| Crystal | Space group | Case | Theory | Remark | Isotropic ¹⁷⁷Hf hyperfine coupling a [MHz] | Axial ¹⁷⁷Hf hyperfine coupling b (A∥ = a + 2b) [MHz] |
|---|---|---|---|---|---|---|
| monoclinic hafnium dioxide | P21/c, No. 14 | zirconium replacing hafnium neighboring strontium replacing hafnium, charge -1, spin 1/2, about C1 symmetry, nucleus: Hf with 7 O at 2.04 to 2.21 Å, 3.09 Å from the atom with the most spin | PBEsol on HSE06 geometries | the isotropic part lacks core polarization | -6.64 | -0.25 |